DFT results

hydroxylated (0001) surface of α-Al$_{2}$O$_{3}$ with a bridging OH density of 15.3 nm⁻², O atom (in CH3AlClO3; bonded to H and O; accepting an H bond from O, donating an H bond to Cl) of the adsorbed product of the step O-AlMeCl* + O3 → O-AlCl(CH2-OOOH)* (earlier: AlMe2Cl monomer binds at O-H and loses Me as CH4), surface concentration Γ = 0.73 nm⁻² by HSE06 ΔSCF on r²SCAN+rVV10 geometries (remark: its lab check passed, but had no case like this; the product may have lower forms; less sure, as electrons probably drifted into a level that the hole pulls down) → E$_{B}$(O 1s) (adsorbate-free surface E$_{vac}$ = 0, calibrated to one experimental line) 537.34 eV, ΔE$_{B}$(O 1s) relative to the substrate line 3.18 eV
α-cristobalite SiO$_{2}$(101) with 4.9 Q³ silanols/nm², surface O atom (bonded to Si, and to Cu of the adsorbate; 0.4 Å below the adsorbate-free surface's top heavy atom) beside the adsorbed product of the step O-Cu(hfac)* + HCOOH → O-Cu(O2CH)* + Hhfac (earlier: Cu(hfac)2 binds at O-H and loses hfac as Hhfac), surface concentration Γ = 0.61 nm⁻² by PBEsol ΔSCF on r²SCAN+rVV10 geometries (remark: its lab check passed, but had no case like this; the product may have lower forms) → E$_{B}$(O 1s) (adsorbate-free surface E$_{vac}$ = 0, calibrated to one experimental line) 536.31 eV, ΔE$_{B}$(O 1s) relative to the substrate line -1.63 eV